Crystal & Symmetry & experimental value & Method & Result \\
\hline
CuHgZnGaSeS$_3$ & P1, #1 & - & r2SCAN & volumetric mass density 5.61 g cm⁻³; energy relative to competing phases 45 meV atom⁻¹; E$_{coh}$ per atom 3.13 eV per atom \\
KMn2FeO6 & Cmcm & - & r²SCAN+U & volumetric mass density 3.56 g cm⁻³; energy relative to competing phases 5 meV atom⁻¹ \\
Mn$_3$ScO$_6$ & P1, #1 & - & r2SCAN & volumetric mass density 4.87 g cm⁻³; energy relative to competing phases 76 meV atom⁻¹; E$_{coh}$ per atom 5.53 eV per atom \\
KCuCdTe2 & Pnma & - & r2SCAN & volumetric mass density 5.42 g cm⁻³; energy relative to competing phases 40 meV atom⁻¹; E$_{coh}$ per atom 2.70 eV per atom \\
Ba$_2$Hf$_2$Si$_3$O$_{12}$ & P2$_1$3, #198 & - & r2SCAN & volumetric mass density 5.53 g cm⁻³; energy relative to competing phases 13 meV atom⁻¹; E$_{coh}$ per atom 6.81 eV per atom \\
Cu$_3$In$_3$Se$_2$S$_4$ & P$\bar{4}$m2, #115 & - & r2SCAN & volumetric mass density 5.10 g cm⁻³; energy relative to competing phases 7 meV atom⁻¹; E$_{coh}$ per atom 3.59 eV per atom \\
ferric fluoride & Fd$\bar{3}$m, #227 & FeF3 (R-3c): density 3.52 g/cm³ (293 K) & r²SCAN+U & volumetric mass density 2.69 g cm⁻³; energy relative to competing phases 31 meV atom⁻¹ \\
Ba$_2$GeSb$_4$S$_{10}$ & P4$_2$/mbc, #135 & Ba2GeSb4S10 (tetragonal): density 4.395 g/cm³ (calculated from X-ray cell) & r²SCAN+rVV10 & volumetric mass density 4.36 g cm⁻³; energy relative to competing phases -5 meV atom⁻¹; E$_{coh}$ per atom 3.88 eV per atom \\